crystal  system  method  remark  result
thermal ALD of copper films on the Cu(111) substrate by sequential exposures to [Cu(acac)2] and O3  doses: 10 Pa for 2 s then 100 Pa for 10 s, with 5 s purges, acac: acetylacetonate  a mean-field microkinetic model on r²SCAN+rVV10//rev-vdW-DF2 (worse than guessing on published processes)  this model missed its lab check; the growth of metal is probably false, as such processes give oxides; the precursor already loosens a ligand as it lands; the model has no sink for the precursor's carbon, so any that stays limits growth; saturation is unsure, as dense layers rebuild the surface; no growth of Cu, with solid CuO favoured; that may be false, as this functional puts deposition too far uphill  net Cu loading per cycle at T = 100 °C 0.00 atoms/nm²
thermal ALD of CuAl2 on Al-terminated θ-CuAl2(001) from Cu(hfac)(vtms), then AlH3(N(CH3)3)  doses: 10 Pa for 2 s then 100 Pa for 10 s, with 5 s purges, hfac: hexafluoroacetylacetonate, vtms: vinyltrimethylsilane, SiC5H12  a mean-field microkinetic model on RPBE//rev-vdW-DF2 (worse than guessing on published processes)  this model missed its lab check; the model has no sink for the precursor's carbon, so any that stays limits growth; some by-products' volatility is assumed; saturation is unsure, as dense layers rebuild the surface; the cycles deposit an excess of the co-reactant's metal, with solid Al2O3 favoured; the co-reactant alone keeps depositing its own metal  net Cu loading per cycle at T = 200 °C 0.00 atoms/nm²; net Cu loading per cycle at T = 300 °C 0.00 atoms/nm²; net Cu loading per cycle at T = 400 °C 0.00 atoms/nm²